formula, space group, method, remark, result
L12 Pd3Ag, -, BEEF-vdW, doubtful, average Fermi velocity 2.934 10⁵ m/s
InSn2, I4/mmm, DFT-LDA, doubtful, average Fermi velocity 10.33 10⁵ m/s
Au2SnBi, P-6m2, DFT (PBEsol), doubtful, average Fermi velocity 8.000 10⁵ m/s
Hf2RuZn, P4/mmm, DFT (PBEsol), doubtful, average Fermi velocity 3.580 10⁵ m/s
MgSc2Fe, P4/mmm, r2SCAN+rVV10, doubtful, average Fermi velocity 3.481 10⁵ m/s
LaYPdCu, F-43m, r2SCAN meta-GGA, doubtful, average Fermi velocity 4.312 10⁵ m/s
BaPt3, R-3m, DFT (PBEsol), doubtful, average Fermi velocity 5.606 10⁵ m/s
ZrAu2Ga, Fm-3m, TASK, -, average Fermi velocity 8.436 10⁵ m/s
TaNb2Al, P4/mmm, r2SCAN meta-GGA, doubtful, average Fermi velocity 3.448 10⁵ m/s
Mo3Cr, P4/mmm, vdW-DF3-opt2, -, average Fermi velocity 4.172 10⁵ m/s
Nb2RhCo, P4/mmm, DFT (PBEsol), doubtful, average Fermi velocity 3.839 10⁵ m/s
Ba2PtGa, R3m, r2SCAN+D3(BJ)-ATM, doubtful, average Fermi velocity 2.419 10⁵ m/s
gamma-ZrH, P42/mmc, DFT (PBEsol), doubtful, average Fermi velocity 3.166 10⁵ m/s
MgYPt2, P4/mmm, HSE06 hybrid DFT, doubtful, average Fermi velocity 10.06 10⁵ m/s
L12 FePd3, -, TM, doubtful, average Fermi velocity 3.020 10⁵ m/s
Pd2AsTe, P-6m2, r2SCAN meta-GGA, doubtful, average Fermi velocity 5.968 10⁵ m/s
TiMoAl2, Imm2, r2SCAN+D3(BJ)-ATM, -, average Fermi velocity 2.792 10⁵ m/s
AgSnBi, I4mm, HSE06 hybrid DFT, doubtful, average Fermi velocity 10.36 10⁵ m/s
Mg3Ga, P-6m2, r2SCAN meta-GGA, doubtful, average Fermi velocity 9.740 10⁵ m/s
HfN, P63/mmc, r2SCAN+D3(BJ), doubtful, average Fermi velocity 5.092 10⁵ m/s
EuHg, Pm-3m, DFT (PBEsol), -, average Fermi velocity 2.322 10⁵ m/s; spin polarization near E_F 67.86 %; largest local magnetic moment (spin contribution) 6.835 μ_B
Ti3Te, Pm-3m, HSE06 hybrid DFT, doubtful, average Fermi velocity 3.019 10⁵ m/s
Sc2RuIn, P4/mmm, v2-sregTM, doubtful, average Fermi velocity 5.573 10⁵ m/s
TiTaMoCo, F-43m, N12, -, average Fermi velocity 3.077 10⁵ m/s